First-principles data

formula & symmetry & system & method & remark & result \\
\hline
Cs$_{2}$AuH$_{2}$I & P4/mmm, tetragonal & - & hybrid DFT (HSE06) & - & computed E$_{g}$^dir 3.13 eV; computed band gap including spin-orbit coupling 2.89 eV \\
RaCr$_{2}$VO$_{6}$ & Cmc2$_{1}$, orthorhombic & - & r2SCAN+U & - & volume per atom 14.5 A^3/atom \\
monoclinic BaTiOF4 & Cc, No. 9 & - & r2SCANh & without LO-TO splitting & ω$_{max}$(Γ) 919 cm-1 \\
OsW$_{2}$Te$_{4}$ & P$\bar{1}$, triclinic & temperature: 600, bands: hse06, carriers: holes, doping: 19 & AMSET without the carriers' screening of phonons (r2SCAN's bands fitted to HSE06's, with spin-orbit coupling) & - & Fröhlich scattering rate for holes in the pristine material at 600 K 10.4 per ps; thermoelectric power from AMSET for 10¹⁹ holes/cm³ at 600 K 356 μV/K \\